F6HgNiSr (P-31c) by r²SCAN+U => theoretical E_gap 3.18 eV
NbSbTe4 (Cmc21) by r²SCAN+rVV10 => theoretical E_gap 0.00 eV